Calculated properties

amorphous In-Ga-Zn oxide (In:Ga:Zn = 2:1:3), Ga atom (bonded to 4 O; 2.97 Å from the defect) at an O vacancy holding one H (charge +1; as H on metal; the missing O was bonded to 2 In and 1 Ga; nearest metals In at 2.1 Å, In at 2.3 Å, Ga at 2.7 Å, Zn at 3.0 Å and Ga at 3.2 Å) | r2SCAN meta-GGA (remark: such values missed their lab check; a learned potential made the glass; includes a lasting rearrangement of the glass) | nuclear quadrupole coupling constant C_Q of ⁷¹Ga 10.5 MHz | quadrupolar asymmetry 0.30
a-In-Ga-O (cation ratio In:Ga = 1:2), Ga atom (bonded to 4 O; 3.76 Å from the defect) at interstitial H (charge +1; as a hydroxyl; nearest metals Ga at 2.4 Å, In at 2.8 Å, Ga at 2.8 Å, In at 3.0 Å and Ga at 3.1 Å) | LAK on r²SCAN geometries (remark: such values missed their lab check; a learned potential made the glass) | nuclear quadrupole coupling constant C_Q of ⁷¹Ga 13.1 MHz
a-Ga-Zn-O (cation ratio Ga:Zn = 2:1), Ga atom (bonded to 4 O at 1.81 to 1.91 Å) (the lower in coupling of 2 such), non-defective cell, melt-quench realization 7 | LAK on r²SCAN geometries (remark: such values missed their lab check; a learned potential made the glass) | nuclear quadrupole coupling constant C_Q of ⁷¹Ga -21.6 MHz
a-In-Ga-O (cation ratio In:Ga = 1:5), Ga atom (bonded to 4 O; 3.68 Å from the defect) at interstitial H (charge -1; as H on metal; nearest metals Ga at 1.6 Å, Ga at 1.9 Å, Ga at 2.6 Å, Ga at 2.9 Å and Ga at 3.0 Å) | HSE06 on r²SCAN geometries (remark: such values missed their lab check; a learned potential made the glass; usually not the lowest form at this charge) | nuclear quadrupole coupling constant C_Q of ⁷¹Ga 9.9 MHz